compound; space group; system; functional; remark; result
Au1 Ge1 Lu1; P63mc; [11-20] axis strained uniaxially by +1.5%; PBEsol+D3(BJ); doubtful; density of electronic states g(E) within roughly 0.2 eV on either side of the Fermi level 0.151 states/eV per atom
C1 Mo1 Sn1 Ti1; Pmm2; -; DFT (PBEsol); -; E_f 0.74 eV/atom
Cr1 F5 Tl1; Pmn21; -; PBE+U; -; E_f -2.58 eV/atom
C1 Nb1 Ti2; R-3m; external pressure of 2 GPa; LDA (VWN); -; "density of electronic states g(E) within roughly 0.2 eV on either side of the Fermi level 1.044 states/eV per atom; ⟨v_F⟩ 2.735 10⁵ m/s"